Computed values

| Compound | Symmetry | Method | F_vib(50 K) [meV/atom] | F_vib(100 K) [meV/atom] | F_vib(200 K) [meV/atom] | F_vib(298 K) [meV/atom] | F_vib(600 K) [meV/atom] | F_vib(1000 K) [meV/atom] |
|---|---|---|---|---|---|---|---|---|
| CuInF6 | R-3 | r²SCAN | 54 | 52 | 40 | 20 | -79 | -269 |
| CaRuO3 | Cmcm | r²SCAN | 66 | 65 | 58 | 44 | -36 | -198 |
| zircon-type NdVO4 | - | r²SCAN | 70 | 69 | 59 | 41 | -48 | -220 |
| BiIn2Se4 | P4/nnc | r2SCAN+rVV10 | 21 | 14 | -13 | -52 | -216 | -493 |
| Mg2NiWO6 | R3 | r2SCAN+U | 71 | 70 | 64 | 50 | -28 | -186 |
| Cs2Gd6N2Te7 | C2/m | r2SCAN+rVV10 | 24 | 16 | -12 | -52 | -216 | -494 |
| Zn3BeSe4 | P-43m | r²SCAN | 35 | 31 | 13 | -16 | -146 | -377 |
| PbFeGe3O7(OH)2·H2O | P21/m | r2SCAN+U | 121 | 119 | 111 | 97 | 22 | -127 |
| CaBi2FeO6 | R3 | r2SCAN+U | 51 | 48 | 36 | 15 | -89 | -284 |
| Na2TcBr6 | P21/c | r2SCAN+rVV10 | 21 | 14 | -14 | -53 | -218 | -496 |
| calcium ferrite (CaFe2O4) | - | r2SCAN+U | 64 | 63 | 56 | 41 | -40 | -204 |
| K3Tb(PO4)2 | P21/m | r²SCAN | 75 | 73 | 62 | 43 | -48 | -222 |
| CaFe3O(PO4)3 | P21/m | r2SCAN+U | 88 | 86 | 79 | 65 | -9 | -160 |
| K2PdC2 | P-3m1 | r²SCAN | 57 | 52 | 33 | 4 | -123 | -347 |
| Ba2MgSeO6 | Fm-3m | r²SCAN | 61 | 59 | 50 | 33 | -57 | -233 |
| GaP | P42/mnm | r²SCAN | 45 | 43 | 29 | 6 | -104 | -309 |